Calculated properties

Compound  Symmetry  Case  Functional  Remark  Computed E_gap [eV]
Fe6PtNi2  C2/m  (100) surface, 10.5 Å film  HSE06  -  0.0
KBa2BiO  C2/m  -  r2SCANh  -  0.9
IrRh₂Zn  No. 119  -  HSE06  -  0.0
CaMnRuGe₂  No. 119  -  r²SCAN  -  0.0
NbV₄Pt₅ (110)  No. 123  7.6 Å thick film  r²SCAN  -  0.0
MgPdAu₆ (100)  No. 139  4.0 Å thick film  HSE06  -  0.0
Mn₂CoO₆  No. 12  two-dimensional crystal, 2 ML  HSEsol  not the ground state  2.6
ZrMoO₄ (100)  No. 65  10.0 Å thick film  HISS  -  0.0